Simulation summary

LiCuZrTe3 (space group Pnma, orthorhombic) was studied in B3LYP, where its magnetization M equals 0.00 μB per atom.
Within DFT (r2SCAN), Mg6N3I2Br (space group P-3m1, trigonal) is found to have a density of 4.30 g/cc, an energy relative to the most stable decomposition products of 213 meV atom⁻¹ and an energy of cohesion of 3.26 eV/atom.
Within DFT (r2SCAN), Zr4Re2N (space group Fd-3m, cubic) is found to have a formation energy per atom of -0.73 eV/atom.
Nb3C (space group Immm, orthorhombic) was studied in DFT (r2SCAN), where its magnetization M equals 0.00 μB per atom.